First-principles data

According to RPBE, Cu self-diffusion along the Σ17 (410)[001] symmetric tilt grain boundary in fcc Cu (remark: the same calculation in r2SCAN missed its lab check) has an energy of formation of a Cu vacancy of 0.35 eV and a self-interstitial formation energy E_f^SIA of Cu of 0.24 eV.